Calculated properties

the gas-phase protolysis Hf(N(CH3)2)3Cp + HI → Hf(N(CH3)2)2CpI + HN(CH3)2 / ωB97X-D3(BJ) / length of the new hafnium–iodine bond in the first reaction product 2.75 Å / Mayer bond index for the Hf-I bond formed in the first product 0.99 / net atomic charge of Hf in the first product by Hirshfeld partitioning 0.54 e / d(H–N) of the new bond in the second product 1.01 Å / Mayer bond order of the second product's new hydrogen–nitrogen bond 0.98